DFT results

- B4 Ir2 Rh3 Sr2 in Fmmm, #69: DFT-r2SCAN mean Bader basin volume (Sr) 16.4 Å³, mean Bader basin volume (Rh) 17.3 Å³, mean Bader basin volume (Ir) 19.0 Å³, mean Bader basin volume (B) 8.8 Å³
- Fe1 Ir1 O7 Y2 in Imma, #74: r2SCAN+U mean Bader basin volume (Y) 12.1 Å³, mean Bader basin volume (Fe) 7.7 Å³, mean Bader basin volume (Ir) 11.7 Å³, mean Bader basin volume (O) 12.4 Å³